rhombohedral Ca2NCl (space group No. 166) by DD-RSH-CAM → theoretical difference between the lowest direct and fundamental band gaps (E_dir − E_g) in DD-RSH-CAM 0.01 eV
orthorhombic TiCaO3 (space group No. 62) by DD-RSH-CAM → theoretical difference between the lowest direct and fundamental band gaps (E_dir − E_g) in DD-RSH-CAM 0.00 eV
LaWN3 (space group R3c) by DD-RSH-CAM with spin-orbit coupling → theoretical difference between the lowest direct and fundamental band gaps (E_dir − E_g) in DD-RSH-CAM 0.26 eV
GeSiO4 (space group P3121) by DD-RSH-CAM with spin-orbit coupling → theoretical difference between the lowest direct and fundamental band gaps (E_dir − E_g) in DD-RSH-CAM 0.12 eV
huttonite (ThSiO4) by DD-RSH-CAM with spin-orbit coupling → theoretical difference between the lowest direct and fundamental band gaps (E_dir − E_g) in DD-RSH-CAM 0.17 eV
orthorhombic BiTaO4 (bismuth tantalum oxide) (space group No. 52) by DD-RSH-CAM with spin-orbit coupling → theoretical difference between the lowest direct and fundamental band gaps (E_dir − E_g) in DD-RSH-CAM 0.05 eV
tetragonal SrInAlTe4 (strontium indium aluminum telluride) (space group No. 125) by DD-RSH-CAM with spin-orbit coupling → theoretical difference between the lowest direct and fundamental band gaps (E_dir − E_g) in DD-RSH-CAM 0.18 eV
Hf(SO4)2 (space group Pnma) by DD-RSH-CAM with spin-orbit coupling → theoretical difference between the lowest direct and fundamental band gaps (E_dir − E_g) in DD-RSH-CAM 0.00 eV
monoclinic Ba2GeAs2 (space group No. 14) by DD-RSH-CAM with spin-orbit coupling → theoretical difference between the lowest direct and fundamental band gaps (E_dir − E_g) in DD-RSH-CAM 0.26 eV
Er3ScS6 (space group P21/m) by DD-RSH-CAM (remark: 4f levels left out) → theoretical difference between the lowest direct and fundamental band gaps (E_dir − E_g) in DD-RSH-CAM 0.00 eV
tetragonal Ga3AgAs2Se2 (space group No. 115) by DD-RSH-CAM with spin-orbit coupling → theoretical difference between the lowest direct and fundamental band gaps (E_dir − E_g) in DD-RSH-CAM 0.00 eV
monoclinic Al3BN4 (space group No. 8) by DD-RSH-CAM → theoretical difference between the lowest direct and fundamental band gaps (E_dir − E_g) in DD-RSH-CAM 0.00 eV
ZnAlSbTe (space group R3m) by DD-RSH-CAM with spin-orbit coupling → theoretical difference between the lowest direct and fundamental band gaps (E_dir − E_g) in DD-RSH-CAM 0.00 eV
monoclinic YSbSe3 (space group No. 11) by DD-RSH-CAM with spin-orbit coupling → theoretical difference between the lowest direct and fundamental band gaps (E_dir − E_g) in DD-RSH-CAM 0.43 eV
alpha-AlF3 (space group No. 167) by DD-RSH-CAM → theoretical difference between the lowest direct and fundamental band gaps (E_dir − E_g) in DD-RSH-CAM 0.00 eV
orthorhombic BaLaCuTe3 (barium lanthanum copper telluride) (space group No. 63) by DD-RSH-CAM with spin-orbit coupling → theoretical difference between the lowest direct and fundamental band gaps (E_dir − E_g) in DD-RSH-CAM 0.36 eV
zinc-blende BeTe by DD-RSH-CAM with spin-orbit coupling → theoretical difference between the lowest direct and fundamental band gaps (E_dir − E_g) in DD-RSH-CAM 1.78 eV
wurtzite-derived Mg2SbN3 by DD-RSH-CAM with spin-orbit coupling → theoretical difference between the lowest direct and fundamental band gaps (E_dir − E_g) in DD-RSH-CAM 0.00 eV
GaSnO3 (space group P-31m) by DD-RSH-CAM with spin-orbit coupling → theoretical difference between the lowest direct and fundamental band gaps (E_dir − E_g) in DD-RSH-CAM 0.01 eV
orthorhombic ZnCu2SiS4 (space group No. 31) by DD-RSH-CAM with spin-orbit coupling → theoretical difference between the lowest direct and fundamental band gaps (E_dir − E_g) in DD-RSH-CAM 0.00 eV
Ba3GaN3 (space group P63/m) by DD-RSH-CAM with spin-orbit coupling → theoretical difference between the lowest direct and fundamental band gaps (E_dir − E_g) in DD-RSH-CAM 0.11 eV
triclinic La3InTe6 (lanthanum indium telluride) (space group No. 2) by DD-RSH-CAM with spin-orbit coupling → theoretical difference between the lowest direct and fundamental band gaps (E_dir − E_g) in DD-RSH-CAM 0.00 eV
tetragonal MgCdZn2Se4 (magnesium cadmium zinc selenide) (space group No. 121) by DD-RSH-CAM with spin-orbit coupling → theoretical difference between the lowest direct and fundamental band gaps (E_dir − E_g) in DD-RSH-CAM 0.00 eV
InAl3Sb4 (space group P-43m) by DD-RSH-CAM with spin-orbit coupling → theoretical difference between the lowest direct and fundamental band gaps (E_dir − E_g) in DD-RSH-CAM 0.00 eV
BaBS3 (space group P21/c) by DD-RSH-CAM with spin-orbit coupling → theoretical difference between the lowest direct and fundamental band gaps (E_dir − E_g) in DD-RSH-CAM 0.11 eV
SrAlGeF (space group P3m1) by DD-RSH-CAM with spin-orbit coupling → theoretical difference between the lowest direct and fundamental band gaps (E_dir − E_g) in DD-RSH-CAM 0.83 eV
orthorhombic CdGeAsP (space group No. 24) by DD-RSH-CAM with spin-orbit coupling → theoretical difference between the lowest direct and fundamental band gaps (E_dir − E_g) in DD-RSH-CAM 0.00 eV
trigonal Cd3Nb6O11 (cadmium niobium oxide) (space group No. 164) by DD-RSH-CAM with spin-orbit coupling → theoretical difference between the lowest direct and fundamental band gaps (E_dir − E_g) in DD-RSH-CAM 0.23 eV
SrTiTeO6 (space group P312) by DD-RSH-CAM with spin-orbit coupling → theoretical difference between the lowest direct and fundamental band gaps (E_dir − E_g) in DD-RSH-CAM 0.19 eV
chalcopyrite BeSnAs2 (space group I-42d) by DD-RSH-CAM with spin-orbit coupling → theoretical difference between the lowest direct and fundamental band gaps (E_dir − E_g) in DD-RSH-CAM 0.18 eV
tetragonal Al3AgSb2Te2 (space group No. 115) by DD-RSH-CAM with spin-orbit coupling → theoretical difference between the lowest direct and fundamental band gaps (E_dir − E_g) in DD-RSH-CAM 0.00 eV
cubic Zn3BeTe4 (zinc beryllium telluride) (space group No. 215) by DD-RSH-CAM with spin-orbit coupling → theoretical difference between the lowest direct and fundamental band gaps (E_dir − E_g) in DD-RSH-CAM 0.00 eV